Q: What does r2SCAN+rVV10 give for the (2-1-11) surface of Tl2W3Te7I6 [P31m] (remark: may be polar)?
A: The γ_surf is 0.17 J/m^2.

Task: estimate the r²SCAN result for a BaSnP2S6(10-1) slab [P21, monoclinic].
Answer: γ_surf 0.18 J/m^2

Q: What does r²SCAN give for a Si16BC14N(100) slab [Pmm2, orthorhombic] (remark: may be polar)?
A: The γ_surf is 3.06 J/m^2.

Q: What does r²SCAN give for a MgHf5N6(10-1) slab [C2/m, monoclinic]?
A: The γ_surf is 1.64 J/m^2.

Q: What does GGA-PBEsol give for a SmNi2Si2(103) slab [I4/mmm, tetragonal] (ISPIN = 1)?
A: The γ_surf is 1.64 J/m^2.

Task: estimate the r2SCAN+rVV10 result for a Ra3Sn2O5S2(001) slab [I4/mmm, tetragonal].
Answer: γ_surf 0.32 J/m^2

Task: estimate the r²SCAN result for a HfTi2Nb4Mo(01-15) slab [R3m, rhombohedral].
Answer: γ_surf 2.28 J/m^2

Q: What does r²SCAN give for a TiNb2Cu(111) slab [P4/nmm, tetragonal]?
A: The γ_surf is 2.13 J/m^2.

Task: estimate the r2SCAN+rVV10 result for the (01-15) surface of Ag2MgGeTe4 [R-3m].
Answer: γ_surf 0.49 J/m^2

Q: What does r²SCAN give for a CaIrSi(101) slab [Pnma, orthorhombic]?
A: The γ_surf is 0.80 J/m^2.

Q: What does r²SCAN give for a Li2Ga2Nb2O9(01-12) slab [P-3c1, trigonal]?
A: The γ_surf is 1.05 J/m^2.

Task: estimate the r²SCAN result for the (21-32) surface of SrAu4Zn [P-6m2].
Answer: γ_surf 0.80 J/m^2

Q: What does r2SCAN+rVV10 give for a Mg2ScAsSe2(01-13) slab [P3m1, trigonal]?
A: The γ_surf is 0.76 J/m^2.

Task: estimate the r2SCAN+rVV10 result for a Zr2N(10-14) slab [R-3m, rhombohedral].
Answer: γ_surf 1.82 J/m^2

Task: estimate the r²SCAN result for a Ti5N2(112) slab [C2/c, monoclinic].
Answer: γ_surf 2.27 J/m^2

Task: estimate the r²SCAN result for a K4PtHf4O12(20-23) slab [P-3m1, trigonal].
Answer: γ_surf 1.17 J/m^2